Simulation summary

cubic diamond (C), nitrogen–vacancy centre, q = -2, near-C_3v geometry / HSE06 at r2SCAN's lattice / average N–C bond length over 3 bonds to the defect N: 1.467 Å